Simulation summary

Calculations on a Zn atom (with a share of the trapped electrons; neighbours O at 1.93, 2.00 and 2.20 Å; nearest metal In at 2.53 Å; 2.84 Å from the defect) at an O vacancy holding one H (charge -1; as H on metal; the missing O was bonded to 2 In and 2 Zn; nearest metals Zn at 2.1 Å, In at 2.2 Å, In at 2.3 Å, Zn at 2.8 Å and Zn at 3.0 Å) in amorphous In-Zn oxide (In:Zn = 1:3) with DFT (r2SCAN) (remark: a learned potential made the glass; it may ionize in a larger cell; metals trap two of the electrons, and in HSE06 such forms are almost never as stable as charge +1) yield a Δns in the atomic sphere relative to the same atom without the defect of 0.05.
With DFT (r2SCAN), we obtain for a Ga atom (with a share of the trapped electrons; neighbours O at 1.89, 1.93 and 1.96 Å; nearest metal Ga at 2.44 Å; 1.55 Å from the defect) at an O vacancy (charge 0; the missing O was bonded to 2 Ga and 1 Zn; nearest metals Ga at 1.6 Å, Ga at 1.9 Å, Zn at 2.6 Å, Ga at 3.0 Å and Ga at 3.1 Å) in amorphous oxide with a metal composition of In:Ga:Zn = 1:2:1 (remark: a learned potential made the glass) a Δns in the atomic sphere relative to the same atom without the defect of 0.15.
With DFT (r2SCAN), we obtain for a Ga atom (with a share of the trapped electrons; neighbours O at 1.87, 1.91 and 1.91 Å; nearest metal In at 2.63 Å; 4.28 Å from the defect) at interstitial H (charge -1; as a hydroxyl; nearest metals Ga at 2.4 Å, In at 2.6 Å, Ga at 2.6 Å, Ga at 2.9 Å and In at 3.2 Å) in amorphous In-Ga oxide (In:Ga = 1:5) (remark: a learned potential made the glass; metals trap two of the electrons, and in HSE06 such forms are almost never as stable as charge +1; includes a lasting rearrangement of the glass) a Δns in the atomic sphere relative to the same atom without the defect of 0.12.
Calculations on an In atom (with a share of the trapped electrons; neighbours O at 2.12, 2.12, 2.22 and 2.51 Å; nearest metal In at 2.89 Å; 4.39 Å from the defect) at interstitial H (charge -1; as a hydroxyl; nearest metals Zn at 2.6 Å, In at 2.7 Å, In at 3.0 Å, In at 3.1 Å and In at 3.1 Å) in amorphous In-Ga-Zn oxide (In:Ga:Zn = 2:1:1) with DFT (r2SCAN) (remark: a learned potential made the glass; metals trap two of the electrons, and in HSE06 such forms are almost never as stable as charge +1; includes a lasting rearrangement of the glass) yield a Δns in the atomic sphere relative to the same atom without the defect of 0.14.
Calculations on a Ga atom (with a share of the trapped electrons; neighbours O at 1.85, 1.90 and 1.94 Å; H at 1.94 Å; nearest metal Ga at 2.45 Å; 1.68 Å from the defect) at an O vacancy holding one H (charge -1; as H on metal; the missing O was bonded to 3 Ga; nearest metals Ga at 1.7 Å, Ga at 1.8 Å, Ga at 2.2 Å, Zn at 2.9 Å and Ga at 3.1 Å) in amorphous oxide of Ga and Zn in the atomic ratio 2:1 with DFT (r2SCAN) (remark: a learned potential made the glass; metals trap two of the electrons) yield a Δns in the atomic sphere relative to the same atom without the defect of 0.06.
Calculations on an In atom (with a share of the trapped electrons; neighbours O at 2.12, 2.18, 2.18, 2.30 and 2.45 Å; nearest metal Ga at 3.12 Å; 2.07 Å from the defect) at an O vacancy (charge 0; the missing O was bonded to 2 In and 1 Ga; nearest metals In at 1.9 Å, In at 2.1 Å, Ga at 2.1 Å, In at 3.4 Å and In at 3.5 Å) in amorphous oxide of In and Ga in the atomic ratio 3:1 with DFT (r2SCAN) (remark: a learned potential made the glass; it may ionize in a larger cell) yield a Δns in the atomic sphere relative to the same atom without the defect of 0.06.
Calculations on a Ga atom (with a share of the trapped electrons; neighbours O at 1.91, 1.93 and 2.00 Å; nearest metal Zn at 2.60 Å; 1.48 Å from the defect) at an O vacancy (charge 0; the missing O was bonded to 1 Ga and 2 Zn; nearest metals Ga at 1.5 Å, Zn at 1.5 Å, Zn at 2.2 Å, Zn at 3.2 Å and Zn at 3.6 Å) in amorphous oxide of Ga and Zn in the atomic ratio 1:5 with DFT (r2SCAN) (remark: a learned potential made the glass) yield a Δns in the atomic sphere relative to the same atom without the defect of 0.11.
With DFT (r2SCAN), we obtain for an In atom (with a share of the trapped electrons; neighbours O at 2.20, 2.26, 2.30 and 2.53 Å; nearest metal Zn at 2.80 Å; 2.45 Å from the defect) at interstitial H (charge -1; as a hydroxyl; nearest metals In at 2.4 Å, In at 2.7 Å, In at 2.7 Å, In at 2.8 Å and Zn at 2.8 Å) in amorphous oxide of In and Zn in the atomic ratio 2:1 (remark: a learned potential made the glass; the structure isn't a minimum in HSE06; it may ionize in a larger cell; metals trap two of the electrons, and in HSE06 such forms are almost never as stable as charge +1) a Δns in the atomic sphere relative to the same atom without the defect of 0.16.